compound & symmetry & case & functional & remark & maximum zone-center phonon frequency (no LO-TO splitting) [cm^-1] & experimental value \\
\hline
SnInZn & P4/nmm & - & DFT-PBEsol & without LO-TO splitting & 160 & - \\
ZnMg$_{5}$O$_{6}$ & P$\bar{3}$m1 & at p = 20 GPa & DFT-PBEsol & without LO-TO splitting & 753 & - \\
NbHf$_{3}$C$_{2}$N$_{2}$ & P$\bar{6}$m2 & - & DFT-PBEsol & without LO-TO splitting & 721 & - \\
Sr6ZrSe8 & Fm-3m & - & PET-OMAD-S (machine-learned potential) & without LO-TO splitting & 189 & - \\
Pt$_{7}$Te & Fm$\bar{3}$m & - & PET-MAD-S 1.6 (machine-learned potential) & without LO-TO splitting & 173 & - \\
Sn$_{2}$Au$_{5}$Ag & I4/mmm & - & DFT-PBEsol & without LO-TO splitting & 143 & - \\
Fe$_{5}$Ti & F$\bar{4}$3m & at p = 5 GPa & DFT-PBEsol & without LO-TO splitting & 471 & - \\
ordered In$_{0.75}$Ga$_{0.25}$As$_{0.25}$Sb$_{0.75}$ & R3m & same cell size and shape as In$_{3}$GaPSb$_{3}$ & DFT-PBEsol & without LO-TO splitting & 214 & - \\
SnPb$_{2}$Mg$_{2}$S$_{5}$ & R3m & [0001] axis strained uniaxially by +2.4% & MACE-MPA-0 (machine-learned potential) & without LO-TO splitting & 290 & - \\
AlNi$_{5}$ & Cmmm & [001] axis strained uniaxially by -3% & EAM (force field) & without LO-TO splitting & 365 & - \\
AuLu$_{3}$O$_{6}$ & P$\bar{1}$ & same cell size and shape as Lu$_{3}$CuO$_{6}$ & DFT-PBEsol & without LO-TO splitting & 694 & - \\
Al$_{3}$CoAg$_{2}$ & P4/mmm & - & HISS & without LO-TO splitting & 374 & - \\
BiZnTi & I4/mmm & [110], [001] shear strain component = +3.6% & PET-OMat-S (machine-learned potential) & without LO-TO splitting & 236 & - \\
BaHBrCl & Pm & - & DFT (r2SCAN) & without LO-TO splitting & 4381 & - \\
rutile VO$_{2}$ & - & at p = 4.5 GPa & DFT-PBEsol & without LO-TO splitting & 720 & VO2 (low-temperature phase, P21/c) at ambient pressure: highest zone-centre phonon 710 cm⁻¹ (infrared-active, E perpendicular to a_m, infrared spectroscopy) \\
KNaCa2I2Br4 & Amm2 & - & DFT (r2SCAN) & without LO-TO splitting & 219 & - \\